First-principles data

At the rev-vdW-DF2 level, NaCuC2 (P4/mmm) shows an elastic stiffness coefficient c33 of 431.9 GPa, an elastic stiffness coefficient c44 of 2.91 GPa and a polycrystalline Poisson's ratio ν (Hill average) of 0.291.

According to DFT-PBEsol, Ti2Se3 (R-3c) has an elastic stiffness coefficient c33 of 154.6 GPa, an elastic stiffness coefficient c44 of 69.49 GPa, a polycrystalline Poisson's ratio ν (Hill average) of 0.263, a v_L (polycrystal) of 5.278 km/s, a transverse elastic wave velocity in the polycrystal of 2.995 km/s and a Θ_D (elastic) of 366.6 K.

According to DFT-PBEsol, Ca4SeTe3 (R3m) has an elastic stiffness coefficient c33 of 39.23 GPa, an elastic stiffness coefficient c44 of 1.75 GPa, a polycrystalline Poisson's ratio ν (Hill average) of 0.450, a v_L (polycrystal) of 3.171 km/s, a transverse elastic wave velocity in the polycrystal of 0.956 km/s and a Θ_D (elastic) of 94.33 K.

According to DFT-PBEsol, LaCuGa2Al4 (P4/mmm) has an elastic stiffness coefficient c33 of 159.5 GPa, an elastic stiffness coefficient c44 of 68.37 GPa, a polycrystalline Poisson's ratio ν (Hill average) of 0.261, a v_L (polycrystal) of 5.489 km/s, a transverse elastic wave velocity in the polycrystal of 3.121 km/s and a Θ_D (elastic) of 392.6 K.

At the DFT-PBEsol level, HfRu2B2 (I4/mmm) shows an elastic stiffness coefficient c33 of 365.5 GPa, an elastic stiffness coefficient c44 of 115.1 GPa, a polycrystalline Poisson's ratio ν (Hill average) of 0.334, a v_L (polycrystal) of 5.888 km/s, a transverse elastic wave velocity in the polycrystal of 2.937 km/s and a Θ_D (elastic) of 430.4 K.

According to DFT-PBEsol, MgTiN2 (R-3m) has an elastic stiffness coefficient c33 of 429.8 GPa, an elastic stiffness coefficient c44 of 135.8 GPa, a polycrystalline Poisson's ratio ν (Hill average) of 0.194, a v_L (polycrystal) of 10.05 km/s, a transverse elastic wave velocity in the polycrystal of 6.189 km/s and a Θ_D (elastic) of 954.3 K.

According to DFT (r2SCAN), Ba2SrB2O6 (R-3m) has an elastic stiffness coefficient c33 of 85.71 GPa, an elastic stiffness coefficient c44 of 24.76 GPa, a polycrystalline Poisson's ratio ν (Hill average) of 0.328, a v_L (polycrystal) of 5.104 km/s, a transverse elastic wave velocity in the polycrystal of 2.580 km/s and a Θ_D (elastic) of 349.0 K.

At the DFT-PBEsol level, Ti2Zn2NiCuAl2 (P-4m2) shows an elastic stiffness coefficient c33 of 174.1 GPa, an elastic stiffness coefficient c44 of 90.69 GPa, a polycrystalline Poisson's ratio ν (Hill average) of 0.327, a v_L (polycrystal) of 5.873 km/s, a transverse elastic wave velocity in the polycrystal of 2.976 km/s and a Θ_D (elastic) of 416.3 K.

At the DFT-PBEsol level, Na2RhO2F (P-3m1) shows an elastic stiffness coefficient c33 of 137.4 GPa, an elastic stiffness coefficient c44 of 50.51 GPa, a polycrystalline Poisson's ratio ν (Hill average) of 0.256, a v_L (polycrystal) of 6.008 km/s, a transverse elastic wave velocity in the polycrystal of 3.442 km/s and a Θ_D (elastic) of 508.7 K.

According to optPBE-vdW, zirconium germanate (I41/amd) has an elastic stiffness coefficient c33 of 397.9 GPa, an elastic stiffness coefficient c44 of 82.55 GPa, a polycrystalline Poisson's ratio ν (Hill average) of 0.313, a v_L (polycrystal) of 7.583 km/s, a transverse elastic wave velocity in the polycrystal of 3.959 km/s and a Θ_D (elastic) of 573.8 K.

At the DFT (r2SCAN) level, In3Al2As5 (I-4m2) shows an elastic stiffness coefficient c33 of 94.63 GPa, an elastic stiffness coefficient c44 of 44.32 GPa, a polycrystalline Poisson's ratio ν (Hill average) of 0.275, an empirical-model Hv of 5.190 GPa, a v_L (polycrystal) of 4.743 km/s and a transverse elastic wave velocity in the polycrystal of 2.643 km/s.

At the DFT-PBEsol level, Ru2PdSi2 (P4/mbm) shows an elastic stiffness coefficient c33 of 399.2 GPa, an elastic stiffness coefficient c44 of 108.4 GPa, a polycrystalline Poisson's ratio ν (Hill average) of 0.355, a v_L (polycrystal) of 6.160 km/s, a transverse elastic wave velocity in the polycrystal of 2.923 km/s and a Θ_D (elastic) of 414.7 K.

At the DFT-PBEsol level, SrPt2In2 (I4/mmm) shows an elastic stiffness coefficient c33 of 144.7 GPa, an elastic stiffness coefficient c44 of 24.22 GPa, a direction-averaged ω_p of 5.851 eV, an intraband plasma frequency ω_p (E ∥ ab) of 5.996 eV, a bare c-axis plasma frequency ω_p,c of 5.549 eV and a directionally averaged resistivity–mean free path product of 11.53 10⁻¹⁶ Ω m².

According to hybrid DFT (HSE06), Sr2PdAl2Ga (P-6m2) has an elastic stiffness coefficient c33 of 42.33 GPa, an elastic stiffness coefficient c44 of 27.40 GPa, an ω_max(Γ) of the simulation cell of 301.0 cm^-1, a mixing enthalpy with respect to P-6m2 Sr2PdGa3 and P-6m2 Sr2PdAl3 of -20.12 meV/atom, a polycrystalline Poisson's ratio ν (Hill average) of 0.291 and a v_L (polycrystal) of 4.169 km/s.

According to DFT-PBEsol, Ba2CaV2O8 (R-3m) has an elastic stiffness coefficient c33 of 182.5 GPa, an elastic stiffness coefficient c44 of 23.72 GPa, a polycrystalline Poisson's ratio ν (Hill average) of 0.339, a v_L (polycrystal) of 5.128 km/s, a transverse elastic wave velocity in the polycrystal of 2.532 km/s and a Θ_D (elastic) of 345.4 K.

According to DFT (r2SCAN), Ca2HgNBi (P4/mmm) has an elastic stiffness coefficient c33 of 103.3 GPa, an elastic stiffness coefficient c44 of 39.00 GPa, a polycrystalline Poisson's ratio ν (Hill average) of 0.271, a v_L (polycrystal) of 3.799 km/s, a transverse elastic wave velocity in the polycrystal of 2.129 km/s and a Θ_D (elastic) of 250.4 K.

According to DFT-PBEsol, CaLa2Se3 (P-3m1) has an elastic stiffness coefficient c33 of 94.17 GPa, an elastic stiffness coefficient c44 of 54.21 GPa, a direction-averaged ω_p of 3.365 eV, an intraband plasma frequency ω_p (E ∥ ab) of 3.866 eV, a bare c-axis plasma frequency ω_p,c of 2.020 eV and a directionally averaged resistivity–mean free path product of 23.53 10⁻¹⁶ Ω m².

According to DFT-PBEsol, K2CdSnCl6 (R-3) has an elastic stiffness coefficient c33 of 28.92 GPa, an elastic stiffness coefficient c44 of 8.33 GPa, an ω_max(Γ) of the simulation cell of 253.6 cm^-1, a polycrystalline Poisson's ratio ν (Hill average) of 0.366, a v_L (polycrystal) of 3.569 km/s and a transverse elastic wave velocity in the polycrystal of 1.641 km/s.

At the hybrid DFT (HSE06) level, Y2TeS (P63/mmc) shows an elastic stiffness coefficient c33 of 139.8 GPa, an elastic stiffness coefficient c44 of 69.60 GPa, a polycrystalline Poisson's ratio ν (Hill average) of 0.256, a v_L (polycrystal) of 5.017 km/s, a transverse elastic wave velocity in the polycrystal of 2.872 km/s and a Θ_D (elastic) of 326.8 K.

According to DFT-PBEsol, Hf4SnPbAs6 (I-42m) has an elastic stiffness coefficient c33 of 200.3 GPa, an elastic stiffness coefficient c44 of 24.70 GPa, a polycrystalline Poisson's ratio ν (Hill average) of 0.323, a v_L (polycrystal) of 4.063 km/s, a transverse elastic wave velocity in the polycrystal of 2.078 km/s and a Θ_D (elastic) of 255.5 K.

According to DFT-PBEsol, Hf3C2O (P-3m1) has an elastic stiffness coefficient c33 of 376.1 GPa, an elastic stiffness coefficient c44 of 131.1 GPa, a polycrystalline Poisson's ratio ν (Hill average) of 0.247, a v_L (polycrystal) of 5.570 km/s, a transverse elastic wave velocity in the polycrystal of 3.227 km/s and a Θ_D (elastic) of 464.1 K.

At the hybrid DFT (HSE06) level, Hf3Fe2Ni (P4/mmm) shows an elastic stiffness coefficient c33 of 274.1 GPa, an elastic stiffness coefficient c44 of 87.57 GPa, a polycrystalline Poisson's ratio ν (Hill average) of 0.276, a v_L (polycrystal) of 4.792 km/s, a transverse elastic wave velocity in the polycrystal of 2.665 km/s and a Θ_D (elastic) of 353.8 K.

At the DFT-PBEsol level, CuHf2P3 (P-4m2) shows an elastic stiffness coefficient c33 of 225.4 GPa, an elastic stiffness coefficient c44 of 27.11 GPa, a polycrystalline Poisson's ratio ν (Hill average) of 0.331, a v_L (polycrystal) of 4.944 km/s, a transverse elastic wave velocity in the polycrystal of 2.484 km/s and a Θ_D (elastic) of 329.6 K.

According to DFT-PBEsol, TiMo2GaC2 (P63/mmc) has an elastic stiffness coefficient c33 of 394.2 GPa, an elastic stiffness coefficient c44 of 164.7 GPa, a polycrystalline Poisson's ratio ν (Hill average) of 0.255, a v_L (polycrystal) of 7.419 km/s, a transverse elastic wave velocity in the polycrystal of 4.257 km/s and a Θ_D (elastic) of 618.2 K.

According to DFT-PBEsol, Ta4C2SiGe (P-6m2) has an elastic stiffness coefficient c33 of 337.4 GPa, an elastic stiffness coefficient c44 of 204.9 GPa, a polycrystalline Poisson's ratio ν (Hill average) of 0.285, a v_L (polycrystal) of 5.488 km/s, a transverse elastic wave velocity in the polycrystal of 3.011 km/s and a Θ_D (elastic) of 417.4 K.

According to hybrid DFT (HSE06), HfNiAs (P63/mmc) has an elastic stiffness coefficient c33 of 221.2 GPa, an elastic stiffness coefficient c44 of 91.07 GPa, a polycrystalline Poisson's ratio ν (Hill average) of 0.298, a v_L (polycrystal) of 5.015 km/s, a transverse elastic wave velocity in the polycrystal of 2.688 km/s and a Θ_D (elastic) of 358.1 K.

According to hybrid DFT (HSE06), CaYB4 (P6/mmm) has an elastic stiffness coefficient c33 of 318.9 GPa, an elastic stiffness coefficient c44 of 120.5 GPa, a polycrystalline Poisson's ratio ν (Hill average) of 0.148, a v_L (polycrystal) of 9.058 km/s, a transverse elastic wave velocity in the polycrystal of 5.820 km/s and a Θ_D (elastic) of 827.8 K.

According to optB86b-vdW, SnPtS2Se2 (P-6m2) has an elastic stiffness coefficient c33 of 68.13 GPa, an elastic stiffness coefficient c44 of 3.94 GPa and a polycrystalline Poisson's ratio ν (Hill average) of 0.383.

According to DFT-PBEsol, LuPt3B (P4mm) has an elastic stiffness coefficient c33 of 262.5 GPa, an elastic stiffness coefficient c44 of 38.29 GPa, a direction-averaged ω_p of 4.458 eV, an intraband plasma frequency ω_p (E ∥ ab) of 4.359 eV, a bare c-axis plasma frequency ω_p,c of 4.651 eV and a directionally averaged resistivity–mean free path product of 21.08 10⁻¹⁶ Ω m².

At the DFT-PBEsol level, Rb2Ca2AsSb (P4mm) shows an elastic stiffness coefficient c33 of 32.52 GPa, an elastic stiffness coefficient c44 of 6.90 GPa, a polycrystalline Poisson's ratio ν (Hill average) of 0.277, a v_L (polycrystal) of 3.223 km/s, a transverse elastic wave velocity in the polycrystal of 1.791 km/s and a Θ_D (elastic) of 178.3 K.

At the HSEsol level, Hf3N (P6322) shows an elastic stiffness coefficient c33 of 335.2 GPa, an elastic stiffness coefficient c44 of 91.58 GPa, a polycrystalline Poisson's ratio ν (Hill average) of 0.271, a v_L (polycrystal) of 4.706 km/s, a transverse elastic wave velocity in the polycrystal of 2.637 km/s and a Θ_D (elastic) of 339.3 K.

According to DFT-PBEsol, Ag8SeF6 (R-3) has an elastic stiffness coefficient c33 of 98.43 GPa, an elastic stiffness coefficient c44 of 22.82 GPa, a polycrystalline Poisson's ratio ν (Hill average) of 0.378, a v_L (polycrystal) of 2.658 km/s, a transverse elastic wave velocity in the polycrystal of 1.176 km/s and a Θ_D (elastic) of 159.9 K.